- V₂O₂Te (No. 109), at p = 10 GPa: SCAN density of states within about 0.2 eV of the Fermi energy 0.571 states/eV per atom, near-EF spin polarization 69.12 %, highest spin magnetic moment among all atomic sites 1.386 Bohr magnetons
- Al₃PSb₂ (No. 156), in the unit cell of Al₃AsSb₂: PET-OMat-S (machine-learned potential) incompressibility 47 GPa
- MgO (No. 225), (001) in-plane biaxial strain of +2%: GW (G₀W₀@PBE) calculated direct band gap 6.845 eV [lab value: unstrained MgO (NaCl type, Fm-3m): band gap 8.0 eV]
- Ta₂Si₄C₅ (No. 166): rev-vdW-DF2 (remark: doubtful: it includes the strain energy of another functional's geometry) E_f -0.07 eV per atom
- ordered W₀.₅Mo₀.₅Te₂, two-dimensional crystal: PW91 E_vac − EF 4.50 eV
- Bi₃Sb₃SeS₂Te₆, two-dimensional crystal, -0.8% in-plane biaxial strain: HSE06@PBE (remark: doubtful) E_vac − E_CBM 3.65 eV
- ZrGeSi₄N₈ (No. 160), (112̄0) in-plane biaxial strain of +2%: GFN1-xTB (tight binding) E_strained − E_unstrained 10.60 meV per atom, mean biaxial stress (tension positive) 8.494 GPa
- rutile MgF₂ (No. 136), (001) in-plane biaxial strain of -1%: GGA-PBE out-of-plane strain normal to (001) 0.637 %
- Co3NiSi8 (R-3m), at 20 GPa: PW91 calculated E_gap 0.00 eV
- AlIn₅N₆ (No. 157): WC (remark: doubtful: it includes the strain energy of another functional's geometry) E_f -0.37 eV per atom
- InGa₂P₃ (No. 44), (001) in-plane biaxial strain of +2%: PET-MAD-S 1.6 (machine-learned potential) average volume per atom 22.4 Å^3/atom
- Pb2OTe (R-3m): GGA-PBE ρ_calc 9.046 g/cc, avg. NN distance rNN 2.847 Å, a 4.142 Å, lattice parameter c 20.68 Å, average of the 3 shortest interatomic distances from the Pb site 2.728 Å
- ordered In₀.₂Ga₀.₄Al₀.₄Sb (No. 44), (100) in-plane biaxial strain of -1%: MACE-MPA-0 (machine-learned potential) E_strained − E_unstrained 1.892 meV per atom, mean biaxial stress (tension positive) -0.987 GPa
- In3B5Sb8 (P3m1): PBE+D3(BJ) calculated E_gap 0.00 eV
- ScBN₂ (No. 33): GGA-PBE electron effective mass 0.99 m₀
- W₂Al₅N₇ (No. 187): PET-OMat-S (machine-learned potential) average volume per atom 9.4 Å^3/atom
- MgSb₂O₆ (No. 65): MACE-MPA-0 (machine-learned potential) lowest zone-center optical phonon frequency (negative if imaginary) 104.6 cm⁻¹
- Ta₂SiSe₂, two-dimensional crystal: LDA density of states within about 0.2 eV of the Fermi energy 0.335 states/eV per atom
- TaVNb2O10 (Cm), at 10 GPa: rSCAN harmonic mean of the directional hole effective masses 1.797 m₀
- Ga2PAs (Pmn21): GGA-PBEsol (remark: doubtful) mean clamped-ion dielectric constant 11.73, directionally averaged long-wavelength refractive index 3.424
- ordered Hf₀.₇₅Zr₀.₂₅O₂ (No. 115), (001) in-plane biaxial strain of -2.4%: PBE0@PBE calculated direct band gap 7.200 eV
- ordered W₀.₅Mo₀.₅Ru₃ (No. 187), (0001) in-plane biaxial strain of +2%: PET-OMat-S (machine-learned potential) E_strained − E_unstrained 17.75 meV per atom, mean biaxial stress (tension positive) 9.204 GPa
- orthorhombic ZnSiN2 (Pna21), at 15 GPa: GGA-PBEsol average volume per atom 9.6 Å^3/atom
- CoPt₂Ni₉ (No. 123): PET-OMat-S (machine-learned potential) lowest zone-center optical phonon frequency (negative if imaginary) 83.06 cm⁻¹